{"compound": "gaseous TaF4(NHtBu)", "system": "name: (tert-butylamido)tetrafluorotantalum", "method": "PBE0-D3(BJ)//ωB97X-D3(BJ)", "remark": "not checked against measurements; the ion is at best metastable", "adiabatic ionization energy [eV]": 8.95}
{"compound": "gaseous AlH2(hmds)", "system": "name: (bis(trimethylsilyl)amido)dihydridoaluminium", "method": "B2GP-PLYP-D3(BJ)//ωB97X-D3(BJ)", "remark": "not checked against measurements", "adiabatic ionization energy [eV]": 8.21, "adiabatic electron affinity [eV]": 0.24, "anion vertical detachment energy [eV]": 1.22}
{"compound": "gaseous PCl(OSiMe3)", "system": "name: chloro(trimethylsiloxo)phosphorus", "method": "ωB97M-V//ωB97X-D3(BJ)", "remark": "not checked against measurements", "adiabatic ionization energy [eV]": 6.99}
{"compound": "gaseous CH2F", "system": "name: fluoromethyl radical", "method": "PBE0-D3(BJ)//ωB97X-D3(BJ)", "adiabatic ionization energy [eV]": 9.16}
{"compound": "gaseous GeCl2Br2", "system": "name: dibromodichlorogermane", "method": "ωB97M-V//ωB97X-D3(BJ)", "remark": "not checked against measurements", "adiabatic ionization energy [eV]": 10.50, "vertical electron affinity [eV]": 0.98, "adiabatic electron affinity [eV]": 2.19, "anion vertical detachment energy [eV]": 3.54}
{"compound": "gaseous SnF2(NH2)", "system": "name: amidodifluorotin", "method": "B2GP-PLYP-D3(BJ)//ωB97X-D3(BJ)", "remark": "not checked against measurements; a structure keeps a stray imaginary mode", "adiabatic ionization energy [eV]": 8.81}
{"compound": "gaseous B(NHMe)2", "system": "name: bis(methylamido)boron", "method": "ωB97M-V//ωB97X-D3(BJ)", "remark": "not checked against measurements", "adiabatic ionization energy [eV]": 5.22}
{"compound": "gaseous Mn(MeCp)(CO)", "system": "name: carbonyl(methylcyclopentadienyl)manganese", "method": "PBE0-D3(BJ)//ωB97X-D3(BJ)", "adiabatic ionization energy [eV]": 6.10}